## rock-salt RbI in Fm3̄m
r²SCAN results
length of lattice vector a: 7.404 angstrom
calculated density: 3.475 g/cm³
⟨dNN⟩: 3.702 angstrom
minimum first-shell coordination distance d_min of Rb: 3.702 angstrom
first-shell Rb bond distance (max.): 3.702 angstrom
experimental value: a = 7.34 Å, density = 3.55 g/cm³ (cubic, 298 K)